Calculated properties

According to HSE, orthorhombic Si₃PCl in Pmn2₁, no. 31 has a calculated smallest valence-to-conduction band separation at the same k-point of 1.63 eV.
At the r²SCAN level, monoclinic W₃N₅ in Cm, no. 8 shows an atomic volume of 10.4 A^3/atom.
At the r²SCAN level, orthorhombic IrCa₂O₄ in Pbam, no. 55 shows a density ρ of 6.43 g/cm^3 and a cohesive energy of 5.50 eV/atom.
According to r²SCAN, chalcopyrite AlCuTe₂ has a total magnetic moment per atom of 0.00 μB per atom.